DFT results

Task: estimate the r²SCAN+SOC result for a 2D form of ordered WSe1.5Te0.5 (+0.8% in-plane biaxial strain) (remark: doubtful).
Answer: valence band maximum below the vacuum level 4.7 eV